Relaxed structures from a DFT study of Mo at the coincidence interface of Ir(111) with N-terminated TiN(111)

They can include metastable forms and reference structures, such as a clean host or a free molecule. Learned potentials proposed many of the starting structures, and made any amorphous part.

A slab (Ir92MoN52Ti39), relaxed in r2SCAN with the first 42 atoms held:
184
Lattice="10.8748 0 0 -5.4374 9.4178 0 0 0 32.82" pbc="T T F"
Ti 7.55 0.943 12.436
Ti 2.505 2.425 12.401
Ti 5.468 3.04 12.425
Ti 3.389 5.272 12.439
Ti 1.255 7.512 12.445
Ti 4.16 8.182 12.442
Ti -3.866 8.955 12.449
Ti 4.538 0.226 12.466
Ti -0.409 1.743 12.467
Ti 8.428 3.881 12.514
Ti 0.479 4.67 12.451
Ti 6.262 5.952 12.511
Ti -1.74 6.808 12.533
N 2.851 0.74 13.329
N 0.884 2.955 13.33
N 3.794 3.553 13.324
N 10.812 0.065 13.394
N 5.825 1.366 13.387
N 6.695 4.219 13.409
N -1.159 5.136 13.415
N 1.765 5.807 13.392
N 4.616 6.474 13.442
N -3.465 7.292 13.416
N -0.461 7.974 13.44
N 8.801 2.199 13.454
N 2.506 8.688 13.609
Ir -0.15 0.739 15.307
Ir 2.589 0.84 15.314
Ir 7.947 0.832 15.347
Ir 5.299 0.951 15.302
Ir -1.645 3.09 15.284
Ir 1.109 3.146 15.314
Ir 3.842 3.274 15.309
Ir 6.533 3.368 15.304
Ir -0.319 5.431 15.304
Ir 2.393 5.567 15.305
Ir 5.172 5.687 15.282
Ir -4.112 7.881 15.308
Ir -1.414 7.909 15.284
Ir 1.184 7.924 15.351
Ir 3.858 7.929 15.352
Ir -2.922 5.562 15.462
N 2.925 0.716 6.503
N 5.857 1.442 6.509
N 8.78 2.174 6.516
N 0.831 2.898 6.504
N 3.767 3.619 6.5
N 6.696 4.344 6.516
N -1.258 5.071 6.519
N 1.671 5.795 6.51
N 4.605 6.517 6.513
N -3.348 7.238 6.518
N -0.422 7.961 6.517
N 2.508 8.69 6.511
N 5.434 9.414 6.511
Ti 1.253 1.207 7.239
Ti 4.18 1.926 7.234
Ti 2.092 4.101 7.235
Ti 5.021 4.828 7.249
Ti 2.931 7 7.25
Ti 9.198 0.482 7.252
Ti 7.103 2.654 7.256
Ti -0.842 3.379 7.255
Ti -2.929 5.551 7.267
Ti 0 6.269 7.261
Ti 5.859 7.729 7.258
Ti -2.092 8.445 7.256
Ti 0.834 9.167 7.251
N 4.594 0.233 8.786
N 7.529 0.962 8.792
N -0.42 1.693 8.787
N 2.508 2.411 8.778
N 5.444 3.137 8.788
N 8.366 3.868 8.808
N 0.41 4.591 8.793
N 3.35 5.306 8.782
N 6.28 6.03 8.806
N -1.682 6.755 8.811
N 1.252 7.483 8.793
N 4.181 8.206 8.791
N -3.766 8.923 8.794
Ti 10.839 0.027 9.909
Ti 2.92 0.706 9.874
Ti 5.848 1.398 9.902
Ti 8.749 2.166 9.926
Ti 0.819 2.911 9.877
Ti 3.781 3.62 9.864
Ti 6.695 4.333 9.917
Ti -1.252 5.077 9.927
Ti 1.712 5.805 9.905
Ti 4.616 6.544 9.922
Ti -3.357 7.245 9.925
Ti -0.401 7.939 9.931
Ti 2.511 8.685 9.913
N 9.194 0.479 11.139
N 1.239 1.211 11.084
N 4.181 1.914 11.077
N 7.115 2.635 11.123
N -0.839 3.385 11.118
N 2.102 4.109 11.08
N 5.026 4.821 11.108
N 0.012 6.287 11.129
N 2.932 7.006 11.136
N 5.836 7.729 11.127
N -2.102 8.446 11.119
N 0.84 9.166 11.138
N -2.93 5.551 11.159
Ir 1.195 0.067 17.5
Ir 3.901 0.078 17.514
Ir 6.59 0.082 17.53
Ir 9.327 0.066 17.527
Ir -0.204 2.394 17.502
Ir 2.516 2.421 17.498
Ir 7.92 2.409 17.5
Ir 5.213 2.454 17.499
Ir -1.569 4.729 17.546
Ir 1.135 4.746 17.501
Ir 3.849 4.79 17.506
Ir 6.554 4.805 17.542
Ir -0.174 7.115 17.515
Ir 2.508 7.117 17.533
Ir 5.238 7.163 17.501
Ir -2.875 7.149 17.55
Ir 1.159 1.639 19.728
Ir 3.872 1.648 19.743
Ir 6.589 1.646 19.718
Ir 9.311 1.633 19.723
Ir -0.215 3.989 19.715
Ir 2.512 3.985 19.737
Ir 5.242 4 19.726
Ir 7.949 3.988 19.736
Ir 1.159 6.335 19.734
Ir 3.873 6.349 19.735
Ir 6.59 6.347 19.735
Ir -2.919 8.689 19.728
Ir -0.19 8.708 19.744
Ir 2.519 8.698 19.723
Ir 5.242 8.701 19.715
Ir -1.566 6.343 19.753
Ir -0.206 0.854 21.95
Ir 2.512 0.866 21.963
Ir 5.238 0.852 21.959
Ir 7.955 0.855 21.958
Ir -1.568 3.204 21.957
Ir 1.167 3.197 21.961
Ir 3.865 3.196 21.981
Ir 6.576 3.21 21.96
Ir -0.197 5.547 21.968
Ir -2.923 5.559 21.965
Ir 2.514 5.564 21.962
Ir 5.238 5.562 21.973
Ir -4.274 7.923 21.951
Ir -1.562 7.912 21.983
Ir 1.163 7.916 21.968
Ir 3.882 7.909 21.957
Ir 1.148 0.091 24.147
Ir 3.875 0.088 24.149
Ir 1.194 4.752 24.148
Ir -2.924 7.136 24.14
Ir -0.189 7.136 24.144
Ir 6.601 0.082 24.159
Ir 9.318 0.075 24.174
Ir -0.222 2.409 24.176
Mo 2.533 2.426 24.242
Ir 7.955 2.419 24.183
Ir 5.201 2.461 24.195
Ir -1.576 4.757 24.151
Ir 3.871 4.769 24.169
Ir 6.537 4.768 24.2
Ir 2.555 7.097 24.19
Ir 5.211 7.093 24.197
Ir 1.176 1.603 26.319
Ir 3.835 1.604 26.334
Ir 6.632 1.661 26.282
Ir 2.39 3.912 26.321
Ir -0.22 4.018 26.297
Ir 7.933 3.954 26.286
Ir -1.543 6.346 26.319
Ir 1.11 6.346 26.295
Ir 6.71 6.412 26.287
Ir -2.913 8.711 26.336
Ir -0.167 8.708 26.324
Ir 2.55 8.701 26.277
Ir 5.184 8.662 26.283

A slab (Ir92MoN52Ti39), relaxed in r2SCAN with the first 42 atoms held:
184
Lattice="10.8748 0 0 -5.4374 9.4178 0 0 0 32.82" pbc="T T F"
Ti 7.55 0.943 12.436
Ti 2.505 2.425 12.401
Ti 5.468 3.04 12.425
Ti 3.389 5.272 12.439
Ti 1.255 7.512 12.445
Ti 4.16 8.182 12.442
Ti -3.866 8.955 12.449
Ti 4.538 0.226 12.466
Ti -0.409 1.743 12.467
Ti 8.428 3.881 12.514
Ti 0.479 4.67 12.451
Ti 6.262 5.952 12.511
Ti -1.74 6.808 12.533
N 2.851 0.74 13.329
N 0.884 2.955 13.33
N 3.794 3.553 13.324
N 10.812 0.065 13.394
N 5.825 1.366 13.387
N 6.695 4.219 13.409
N -1.159 5.136 13.415
N 1.765 5.807 13.392
N 4.616 6.474 13.442
N -3.465 7.292 13.416
N -0.461 7.974 13.44
N 8.801 2.199 13.454
N 2.506 8.688 13.609
Ir -0.15 0.739 15.307
Ir 2.589 0.84 15.314
Ir 7.947 0.832 15.347
Ir 5.299 0.951 15.302
Ir -1.645 3.09 15.284
Ir 1.109 3.146 15.314
Ir 3.842 3.274 15.309
Ir 6.533 3.368 15.304
Ir -0.319 5.431 15.304
Ir 2.393 5.567 15.305
Ir 5.172 5.687 15.282
Ir -4.112 7.881 15.308
Ir -1.414 7.909 15.284
Ir 1.184 7.924 15.351
Ir 3.858 7.929 15.352
Ir -2.922 5.562 15.462
N 2.924 0.715 6.503
N 5.857 1.442 6.509
N 8.78 2.174 6.516
N 0.831 2.898 6.505
N 3.767 3.619 6.501
N 6.696 4.344 6.517
N -1.259 5.071 6.519
N 1.671 5.795 6.51
N 4.605 6.517 6.514
N -3.348 7.237 6.519
N -0.422 7.96 6.517
N 2.508 8.69 6.512
N 5.434 9.413 6.511
Ti 1.253 1.207 7.239
Ti 4.179 1.926 7.234
Ti 2.092 4.101 7.236
Ti 5.02 4.828 7.25
Ti 2.931 7 7.25
Ti 9.198 0.482 7.252
Ti 7.103 2.653 7.256
Ti -0.842 3.379 7.256
Ti -2.929 5.551 7.268
Ti 0 6.269 7.261
Ti 5.859 7.729 7.259
Ti -2.092 8.445 7.256
Ti 0.834 9.168 7.252
N 4.594 0.233 8.787
N 7.529 0.962 8.792
N -0.42 1.693 8.787
N 2.508 2.411 8.778
N 5.444 3.137 8.788
N 8.366 3.868 8.808
N 0.41 4.591 8.793
N 3.35 5.306 8.783
N 6.28 6.029 8.807
N -1.682 6.755 8.811
N 1.252 7.483 8.793
N 4.181 8.206 8.792
N -3.767 8.923 8.794
Ti 10.839 0.026 9.908
Ti 2.919 0.706 9.874
Ti 5.849 1.399 9.902
Ti 8.749 2.167 9.926
Ti 0.819 2.911 9.878
Ti 3.782 3.62 9.864
Ti 6.694 4.334 9.919
Ti -1.253 5.077 9.928
Ti 1.711 5.805 9.905
Ti 4.616 6.544 9.922
Ti -3.357 7.244 9.927
Ti -0.402 7.939 9.932
Ti 2.51 8.685 9.914
N 9.194 0.479 11.139
N 1.239 1.211 11.084
N 4.182 1.914 11.078
N 7.115 2.634 11.124
N -0.84 3.385 11.118
N 2.102 4.109 11.08
N 5.026 4.821 11.108
N 0.012 6.287 11.13
N 2.932 7.006 11.136
N 5.836 7.729 11.127
N -2.101 8.445 11.119
N 0.84 9.166 11.138
N -2.93 5.551 11.16
Ir 1.196 0.066 17.504
Ir 3.901 0.078 17.515
Ir 6.59 0.082 17.532
Ir 9.327 0.064 17.525
Ir -0.204 2.393 17.507
Ir 2.516 2.42 17.497
Ir 7.918 2.411 17.496
Ir 5.215 2.457 17.499
Ir -1.571 4.729 17.543
Ir 1.134 4.745 17.505
Ir 3.85 4.791 17.51
Ir 6.553 4.806 17.54
Ir -2.876 7.148 17.548
Ir -0.175 7.115 17.511
Ir 2.509 7.119 17.528
Ir 5.238 7.162 17.501
Ir 1.156 1.636 19.73
Ir 6.591 1.642 19.721
Ir 9.316 1.636 19.708
Ir 3.866 1.651 19.724
Ir -0.212 3.987 19.733
Ir 2.509 3.987 19.737
Ir 5.234 3.994 19.744
Ir 7.948 3.986 19.734
Ir 1.158 6.329 19.716
Ir 6.587 6.346 19.734
Ir 3.868 6.352 19.734
Ir -2.918 8.694 19.743
Ir -0.188 8.707 19.741
Ir 2.515 8.7 19.725
Ir 5.236 8.701 19.715
Ir -1.566 6.343 19.751
Ir 5.25 0.845 21.965
Ir 7.951 0.849 21.963
Ir -0.212 0.853 21.954
Ir 2.512 0.858 21.969
Ir -1.571 3.201 21.961
Ir 1.162 3.204 21.96
Ir 3.873 3.196 21.971
Ir 6.579 3.207 21.954
Ir -2.921 5.559 21.968
Ir -0.201 5.551 21.968
Ir 2.51 5.569 21.967
Ir 5.229 5.56 21.974
Ir -4.277 7.923 21.954
Ir -1.56 7.914 21.978
Ir 1.163 7.93 21.969
Ir 3.874 7.909 21.954
Ir 1.132 0.066 24.15
Ir 3.915 0.071 24.146
Ir 1.177 4.787 24.149
Ir -2.918 7.135 24.141
Ir -0.179 7.157 24.144
Mo 6.612 0.078 24.247
Ir 9.298 0.071 24.17
Ir -0.243 2.401 24.192
Ir 2.536 2.431 24.161
Ir 5.239 2.433 24.175
Ir 7.943 2.409 24.176
Ir -1.579 4.758 24.155
Ir 3.88 4.781 24.204
Ir 6.536 4.764 24.193
Ir 2.528 7.132 24.172
Ir 5.197 7.093 24.187
Ir 1.181 1.599 26.296
Ir 3.851 1.602 26.306
Ir 6.592 1.662 26.306
Ir 2.388 3.918 26.29
Ir -0.225 4.033 26.294
Ir 7.938 3.972 26.279
Ir -1.56 6.338 26.324
Ir 1.113 6.342 26.304
Ir 6.701 6.413 26.283
Ir -2.925 8.706 26.325
Ir 2.537 8.686 26.304
Ir 5.211 8.701 26.279
Ir -0.16 8.723 26.352

A slab (Ir92N52Ti39), relaxed in r2SCAN with the first 42 atoms held:
183
Lattice="10.8748 0 0 -5.4374 9.4178 0 0 0 32.82" pbc="T T F"
Ti 7.55 0.943 12.436
Ti 2.505 2.425 12.401
Ti 5.468 3.04 12.425
Ti 3.389 5.272 12.439
Ti 1.255 7.512 12.445
Ti 4.16 8.182 12.442
Ti -3.866 8.955 12.449
Ti 4.538 0.226 12.466
Ti -0.409 1.743 12.467
Ti 8.428 3.881 12.514
Ti 0.479 4.67 12.451
Ti 6.262 5.952 12.511
Ti -1.74 6.808 12.533
N 2.852 0.74 13.329
N 0.884 2.955 13.33
N 3.794 3.553 13.323
N 10.813 0.065 13.393
N 5.825 1.366 13.387
N 6.695 4.219 13.409
N -1.159 5.136 13.415
N 1.765 5.807 13.392
N 4.616 6.474 13.441
N -3.465 7.292 13.416
N -0.461 7.974 13.44
N 8.801 2.199 13.454
N 2.506 8.688 13.609
Ir -0.15 0.739 15.307
Ir 2.589 0.84 15.314
Ir 7.947 0.832 15.347
Ir 5.299 0.952 15.302
Ir -1.645 3.09 15.284
Ir 1.109 3.146 15.314
Ir 3.842 3.274 15.309
Ir 6.533 3.367 15.304
Ir -0.319 5.431 15.304
Ir 2.393 5.567 15.305
Ir 5.172 5.687 15.282
Ir -4.112 7.881 15.309
Ir -1.415 7.909 15.284
Ir 1.184 7.924 15.351
Ir 3.858 7.929 15.352
Ir -2.922 5.562 15.463
N 2.926 0.714 6.504
N 5.858 1.441 6.51
N 8.782 2.172 6.517
N 0.833 2.896 6.505
N 3.769 3.618 6.501
N 6.697 4.343 6.518
N -1.257 5.069 6.521
N 1.673 5.794 6.511
N 4.606 6.516 6.515
N -3.346 7.236 6.521
N -0.42 7.959 6.518
N 2.51 8.688 6.513
N 5.436 9.412 6.513
Ti 1.255 1.205 7.239
Ti 4.181 1.925 7.235
Ti 2.094 4.099 7.236
Ti 5.022 4.827 7.25
Ti 9.199 0.481 7.253
Ti 7.105 2.652 7.257
Ti -0.84 3.377 7.256
Ti -2.927 5.55 7.269
Ti 0.002 6.268 7.262
Ti 2.933 6.998 7.251
Ti 5.861 7.727 7.26
Ti -2.09 8.444 7.258
Ti 0.836 9.166 7.252
N 4.594 0.233 8.787
N 7.529 0.962 8.793
N -0.42 1.693 8.788
N 2.509 2.411 8.779
N 5.444 3.137 8.789
N 8.367 3.868 8.809
N 0.41 4.591 8.794
N 3.35 5.306 8.784
N 6.281 6.03 8.808
N -1.681 6.755 8.813
N 1.252 7.483 8.794
N 4.182 8.206 8.793
N -3.767 8.924 8.795
Ti 10.839 0.027 9.909
Ti 2.919 0.707 9.875
Ti 5.849 1.399 9.903
Ti 8.749 2.167 9.927
Ti 0.818 2.912 9.88
Ti 3.781 3.62 9.864
Ti 6.694 4.335 9.92
Ti -1.253 5.077 9.928
Ti 1.711 5.805 9.905
Ti 4.617 6.545 9.923
Ti -3.357 7.244 9.928
Ti -0.402 7.94 9.931
Ti 2.511 8.685 9.915
N 9.193 0.48 11.139
N 1.239 1.211 11.084
N 4.182 1.915 11.078
N 7.115 2.635 11.124
N -0.84 3.385 11.119
N 2.102 4.109 11.081
N 5.026 4.821 11.109
N 0.013 6.288 11.13
N 2.932 7.007 11.136
N 5.836 7.73 11.127
N -2.101 8.446 11.12
N 0.84 9.166 11.138
N -2.93 5.552 11.161
Ir 1.199 0.067 17.502
Ir 3.905 0.081 17.515
Ir 6.593 0.083 17.533
Ir 9.33 0.066 17.522
Ir -0.209 2.392 17.515
Ir 2.526 2.419 17.505
Ir 7.921 2.412 17.494
Ir 5.216 2.459 17.499
Ir -1.569 4.73 17.54
Ir 1.14 4.755 17.513
Ir 3.853 4.793 17.505
Ir 6.556 4.809 17.538
Ir -0.172 7.116 17.511
Ir 2.511 7.12 17.528
Ir -2.87 7.151 17.544
Ir 5.243 7.165 17.499
Ir 1.162 1.64 19.718
Ir 3.885 1.647 19.744
Ir 6.596 1.642 19.718
Ir 9.306 1.631 19.727
Ir -0.204 3.988 19.72
Ir 2.517 3.99 19.729
Ir 5.241 3.999 19.742
Ir 7.952 3.989 19.73
Ir -1.562 6.348 19.748
Ir 1.165 6.345 19.734
Ir 6.594 6.349 19.732
Ir 3.876 6.355 19.732
Ir -2.913 8.696 19.74
Ir -0.18 8.713 19.748
Ir 2.517 8.703 19.723
Ir 5.241 8.704 19.712
Ir -0.198 0.861 21.936
Ir -1.556 3.209 21.942
Ir 1.172 3.21 21.949
Ir -4.269 7.925 21.945
Ir 7.949 0.849 21.989
Ir 2.52 0.863 21.959
Ir 5.261 0.85 21.991
Ir 3.881 3.203 21.962
Ir 6.59 3.192 21.954
Ir -2.915 5.566 21.959
Ir -0.194 5.555 21.957
Ir 2.52 5.572 21.956
Ir 5.241 5.567 21.965
Ir -1.537 7.926 21.983
Ir 1.171 7.938 21.995
Ir 3.865 7.926 21.954
Ir 1.132 0.069 24.143
Ir 3.921 0.075 24.141
Ir 9.327 0.078 24.142
Ir 2.54 2.439 24.136
Ir 7.965 2.429 24.146
Ir -1.578 4.756 24.148
Ir 1.185 4.788 24.125
Ir -2.918 7.135 24.139
Ir -0.171 7.165 24.137
Ir -0.238 2.403 24.173
Ir 5.247 2.44 24.191
Ir 3.892 4.788 24.197
Ir 6.543 4.767 24.195
Ir 2.537 7.134 24.186
Ir 5.203 7.097 24.19
Ir 6.618 1.582 26.149
Ir 2.481 8.75 26.146
Ir 1.184 1.616 26.285
Ir 3.86 1.591 26.273
Ir 2.396 3.924 26.273
Ir 7.939 3.945 26.269
Ir -0.21 4.028 26.285
Ir -1.552 6.34 26.31
Ir 1.107 6.356 26.271
Ir 6.706 6.417 26.283
Ir -2.92 8.713 26.313
Ir -0.163 8.722 26.252
Ir 5.187 8.717 26.268

A slab (Ir93MoN52Ti39), relaxed in r2SCAN with the first 42 atoms held:
185
Lattice="10.8748 0 0 -5.4374 9.4178 0 0 0 32.82" pbc="T T F"
Ti 7.55 0.943 12.436
Ti 2.505 2.425 12.401
Ti 5.468 3.04 12.425
Ti 3.389 5.272 12.439
Ti 1.255 7.512 12.445
Ti 4.16 8.182 12.442
Ti -3.866 8.955 12.449
Ti 4.538 0.226 12.466
Ti -0.409 1.743 12.467
Ti 8.428 3.881 12.514
Ti 0.479 4.67 12.451
Ti 6.262 5.952 12.511
Ti -1.74 6.808 12.533
N 2.851 0.74 13.329
N 0.884 2.955 13.33
N 3.794 3.553 13.324
N 10.812 0.065 13.394
N 5.825 1.366 13.387
N 6.695 4.219 13.409
N -1.159 5.136 13.415
N 1.765 5.807 13.392
N 4.616 6.474 13.442
N -3.465 7.292 13.416
N -0.461 7.974 13.44
N 8.801 2.199 13.454
N 2.506 8.688 13.609
Ir -0.15 0.739 15.307
Ir 2.589 0.84 15.314
Ir 7.947 0.832 15.347
Ir 5.299 0.951 15.302
Ir -1.645 3.09 15.284
Ir 1.109 3.146 15.314
Ir 3.842 3.274 15.309
Ir 6.533 3.368 15.304
Ir -0.319 5.431 15.304
Ir 2.393 5.567 15.305
Ir 5.172 5.687 15.282
Ir -4.112 7.881 15.308
Ir -1.414 7.909 15.284
Ir 1.184 7.924 15.351
Ir 3.858 7.929 15.352
Ir -2.922 5.562 15.462
Mo 5.453 3.136 5.522
N 5.851 1.496 6.327
N 3.836 3.609 6.326
N 6.655 4.308 6.337
N 0.002 0 6.482
N 2.947 0.728 6.528
N 8.765 2.187 6.536
N 0.863 2.911 6.487
N -1.271 5.071 6.499
N 1.685 5.782 6.492
N 4.608 6.502 6.536
N -3.349 7.215 6.502
N -0.411 7.975 6.499
N 2.493 8.71 6.49
Ti 1.239 1.213 7.245
Ti 0.008 6.27 7.248
Ti 2.901 7.023 7.25
Ti 9.205 0.468 7.253
Ti -0.811 3.398 7.256
Ti 2.118 4.1 7.273
Ti -2.93 5.535 7.302
Ti 5.878 7.75 7.264
Ti -2.084 8.41 7.261
Ti 0.824 9.191 7.287
Ti 4.095 1.833 7.48
Ti 7.23 2.623 7.505
Ti 4.995 4.969 7.496
N 4.609 0.232 8.748
N 2.515 2.419 8.741
N 3.354 5.304 8.748
N 7.524 0.959 8.754
N -0.402 1.692 8.763
N 5.451 3.133 8.803
N 8.367 3.875 8.766
N 0.409 4.591 8.752
N 6.281 6.025 8.767
N -1.681 6.764 8.769
N 1.263 7.477 8.751
N 4.176 8.222 8.769
N -3.775 8.913 8.772
Ti 10.839 0.026 9.914
Ti 2.915 0.693 9.892
Ti 8.772 2.175 9.942
Ti 0.858 2.894 9.871
Ti 3.808 3.611 9.932
Ti -1.252 5.053 9.912
Ti 1.722 5.815 9.889
Ti 4.603 6.549 9.927
Ti -3.379 7.227 9.921
Ti -0.421 7.957 9.913
Ti 2.509 8.722 9.903
Ti 5.851 1.425 9.952
Ti 6.691 4.313 9.979
N 9.199 0.475 11.143
N 1.234 1.21 11.088
N 4.176 1.906 11.092
N 7.128 2.632 11.14
N -0.826 3.391 11.118
N 2.101 4.113 11.074
N 5.025 4.829 11.123
N 0.02 6.287 11.109
N 2.926 7.019 11.133
N 5.834 7.736 11.131
N -2.104 8.43 11.118
N 0.839 9.159 11.135
N -2.922 5.551 11.155
Ir 1.195 0.067 17.503
Ir 3.901 0.079 17.518
Ir 6.59 0.083 17.528
Ir 9.326 0.064 17.526
Ir -0.204 2.394 17.505
Ir 2.517 2.42 17.496
Ir 7.919 2.409 17.497
Ir 5.213 2.456 17.503
Ir -1.571 4.728 17.542
Ir 1.134 4.745 17.503
Ir 3.849 4.79 17.509
Ir 6.552 4.806 17.538
Ir -2.876 7.149 17.546
Ir -0.174 7.114 17.513
Ir 2.507 7.117 17.532
Ir 5.238 7.162 17.5
Ir 1.156 1.636 19.725
Ir 3.873 1.646 19.742
Ir 6.591 1.646 19.717
Ir 9.309 1.632 19.722
Ir -0.21 3.986 19.728
Ir 2.51 3.987 19.735
Ir 5.235 3.996 19.744
Ir 7.948 3.988 19.732
Ir -1.568 6.343 19.748
Ir 1.158 6.338 19.734
Ir 3.871 6.35 19.734
Ir 6.588 6.345 19.732
Ir -2.92 8.693 19.741
Ir -0.189 8.707 19.741
Ir 2.519 8.698 19.722
Ir 5.239 8.7 19.715
Ir -4.277 7.92 21.948
Ir -0.209 0.852 21.95
Ir 2.512 0.86 21.963
Ir 5.243 0.851 21.958
Ir 7.955 0.852 21.954
Ir -1.569 3.202 21.957
Ir 1.163 3.204 21.956
Ir 3.874 3.2 21.972
Ir 6.58 3.211 21.953
Ir -0.2 5.548 21.962
Ir -2.922 5.56 21.962
Ir 2.514 5.568 21.967
Ir 5.235 5.563 21.972
Ir -1.563 7.91 21.977
Ir 1.165 7.919 21.963
Ir 3.878 7.908 21.954
Ir 1.133 0.065 24.147
Ir 3.891 0.069 24.146
Ir 1.175 4.784 24.148
Ir -2.926 7.13 24.139
Ir -0.191 7.14 24.143
Ir 6.608 0.077 24.161
Ir 9.313 0.072 24.176
Ir -0.237 2.404 24.189
Ir 2.531 2.43 24.16
Ir 7.952 2.42 24.18
Ir 5.228 2.465 24.198
Ir -1.579 4.757 24.153
Ir 3.88 4.781 24.199
Ir 6.541 4.772 24.198
Ir 2.55 7.107 24.193
Ir 5.207 7.092 24.192
Ir 1.175 1.6 26.3
Ir 3.845 1.604 26.306
Ir 6.618 1.667 26.287
Ir 2.386 3.916 26.294
Ir -0.226 4.027 26.3
Ir 7.924 3.958 26.29
Ir -1.55 6.345 26.325
Ir 1.113 6.337 26.304
Ir 6.707 6.416 26.293
Ir -2.914 8.71 26.328
Ir -0.167 8.719 26.328
Ir 2.555 8.705 26.286
Ir 5.191 8.694 26.29

A slab (Ir92MoN52Ti39), relaxed in r2SCAN with the first 42 atoms held:
184
Lattice="10.8748 0 0 -5.4374 9.4178 0 0 0 32.82" pbc="T T F"
Ti 7.55 0.943 12.436
Ti 2.505 2.425 12.401
Ti 5.468 3.04 12.425
Ti 3.389 5.272 12.439
Ti 1.255 7.512 12.445
Ti 4.16 8.182 12.442
Ti -3.866 8.955 12.449
Ti 4.538 0.226 12.466
Ti -0.409 1.743 12.467
Ti 8.428 3.881 12.514
Ti 0.479 4.67 12.451
Ti 6.262 5.952 12.511
Ti -1.74 6.808 12.533
N 2.851 0.74 13.329
N 0.884 2.955 13.33
N 3.794 3.553 13.324
N 10.812 0.065 13.394
N 5.825 1.366 13.387
N 6.695 4.219 13.409
N -1.159 5.136 13.415
N 1.765 5.807 13.392
N 4.616 6.474 13.442
N -3.465 7.292 13.416
N -0.461 7.974 13.44
N 8.801 2.199 13.454
N 2.506 8.688 13.609
Ir -0.15 0.739 15.307
Ir 2.589 0.84 15.314
Ir 7.947 0.832 15.347
Ir 5.299 0.951 15.302
Ir -1.645 3.09 15.284
Ir 1.109 3.146 15.314
Ir 3.842 3.274 15.309
Ir 6.533 3.368 15.304
Ir -0.319 5.431 15.304
Ir 2.393 5.567 15.305
Ir 5.172 5.687 15.282
Ir -4.112 7.881 15.308
Ir -1.414 7.909 15.284
Ir 1.184 7.924 15.351
Ir 3.858 7.929 15.352
Ir -2.922 5.562 15.462
N 2.924 0.715 6.504
N 5.857 1.442 6.509
N 8.78 2.174 6.516
N 0.831 2.898 6.504
N 3.767 3.619 6.501
N 6.696 4.344 6.516
N -1.258 5.071 6.519
N 1.671 5.795 6.51
N 4.605 6.517 6.514
N -3.348 7.237 6.519
N -0.422 7.96 6.517
N 2.508 8.69 6.512
N 5.434 9.413 6.512
Ti 1.253 1.207 7.239
Ti 4.18 1.926 7.234
Ti 2.092 4.101 7.236
Ti 5.021 4.828 7.249
Ti 2.931 7 7.25
Ti 9.198 0.482 7.252
Ti 7.103 2.653 7.256
Ti -0.842 3.379 7.256
Ti -2.929 5.551 7.268
Ti 0 6.269 7.261
Ti 5.859 7.729 7.259
Ti -2.092 8.445 7.256
Ti 0.834 9.167 7.251
N 4.594 0.233 8.787
N 7.529 0.961 8.792
N -0.42 1.693 8.787
N 2.508 2.41 8.778
N 5.444 3.137 8.788
N 8.366 3.868 8.808
N 0.41 4.591 8.793
N 3.35 5.306 8.783
N 6.28 6.03 8.807
N -1.682 6.755 8.812
N 1.251 7.483 8.793
N 4.181 8.206 8.792
N -3.767 8.923 8.794
Ti 10.839 0.026 9.909
Ti 2.919 0.706 9.874
Ti 5.848 1.399 9.902
Ti 8.75 2.166 9.927
Ti 0.819 2.911 9.877
Ti 3.781 3.62 9.865
Ti 6.695 4.333 9.918
Ti -1.253 5.077 9.928
Ti 1.711 5.805 9.905
Ti 4.616 6.544 9.922
Ti -3.357 7.245 9.926
Ti -0.401 7.939 9.932
Ti 2.51 8.685 9.914
N 9.193 0.479 11.139
N 1.239 1.211 11.084
N 4.182 1.914 11.078
N 7.115 2.635 11.124
N -0.84 3.384 11.119
N 2.102 4.108 11.08
N 5.027 4.821 11.108
N 0.012 6.287 11.13
N 2.932 7.006 11.136
N 5.836 7.729 11.127
N -2.102 8.445 11.119
N 0.84 9.166 11.138
N -2.93 5.551 11.16
Ir 1.197 0.066 17.502
Ir 3.902 0.079 17.513
Ir 6.589 0.082 17.527
Ir 9.327 0.065 17.539
Ir -0.204 2.395 17.503
Ir 2.516 2.42 17.495
Ir 7.92 2.411 17.496
Ir 5.214 2.455 17.501
Ir -1.571 4.728 17.543
Ir 1.135 4.744 17.503
Ir 3.849 4.79 17.508
Ir 6.551 4.806 17.538
Ir -2.874 7.147 17.547
Ir -0.175 7.112 17.514
Ir 2.506 7.115 17.532
Ir 5.24 7.161 17.499
Ir 1.157 1.637 19.723
Ir 3.872 1.646 19.74
Ir 6.59 1.646 19.714
Ir 9.309 1.635 19.722
Ir -0.209 3.989 19.73
Ir 2.509 3.987 19.736
Ir 5.235 3.997 19.744
Ir 7.948 3.99 19.734
Ir 1.157 6.337 19.737
Ir 3.871 6.349 19.731
Ir 6.591 6.343 19.734
Ir -2.916 8.692 19.74
Ir -0.192 8.707 19.741
Ir 2.52 8.699 19.717
Ir 5.241 8.7 19.712
Ir -1.568 6.342 19.757
Ir -0.209 0.854 21.948
Ir -1.57 3.191 21.939
Ir -4.287 7.928 21.926
Ir 1.174 7.925 21.939
Ir 5.242 0.849 21.96
Ir 2.511 0.857 21.964
Ir 7.954 0.853 21.953
Ir 1.158 3.207 21.96
Ir 3.873 3.2 21.972
Ir 6.584 3.213 21.955
Ir -2.921 5.561 21.973
Ir -0.2 5.551 21.97
Ir 2.511 5.569 21.972
Ir 5.239 5.564 21.974
Ir -1.562 7.908 21.983
Ir 3.88 7.911 21.953
Ir 1.133 0.056 24.14
Ir 3.89 0.072 24.147
Ir 6.606 0.064 24.148
Ir 9.313 0.076 24.182
Ir -0.246 2.41 24.18
Ir 2.524 2.427 24.164
Ir 7.954 2.422 24.172
Ir 5.231 2.461 24.195
Ir -1.579 4.78 24.207
Ir 1.18 4.785 24.163
Ir 3.878 4.789 24.194
Ir 6.537 4.772 24.22
Ir -2.911 7.117 24.178
Ir -0.204 7.129 24.178
Ir 2.546 7.12 24.172
Ir 5.22 7.106 24.166
Ir 1.164 1.595 26.303
Ir 3.852 1.609 26.309
Ir 6.608 1.666 26.295
Ir 2.393 3.903 26.304
Ir 7.898 3.944 26.299
Ir -0.214 4.032 26.313
Ir 1.14 6.325 26.317
Mo -1.534 6.372 26.302
Ir 6.72 6.378 26.314
Ir -2.899 8.719 26.339
Ir -0.196 8.707 26.333
Ir 2.55 8.719 26.283
Ir 5.198 8.704 26.288
